{"compound": "C40 CrSi2", "space_group": "P6222", "method": "r2SCAN50", "calculated band gap E_g [eV]": 4.05, "measured": "band gap = 0.3 eV (approximate value)"}
{"compound": "KGa₆", "space_group": "Pm-3m", "method": "vdW-DF2", "calculated band gap E_g [eV]": 0.00}
{"compound": "ordered Ta₀.₂₅Nb₀.₇₅P", "space_group": "Cm", "method": "HSE06 hybrid DFT", "calculated band gap E_g [eV]": 0.00}
{"compound": "InBPAs", "space_group": "R3m", "method": "DFT (PBEsol)", "calculated band gap E_g [eV]": 0.00}